Calculated properties

tetragonal Mn5GaSi in P4/nmm, No. 129 by r2SCAN => total magnetic moment per atom 0.00 μB per atom
hexagonal V3Re4N5 in P-6m2, No. 187 by PBEsol => total magnetic moment per atom 0.00 μB per atom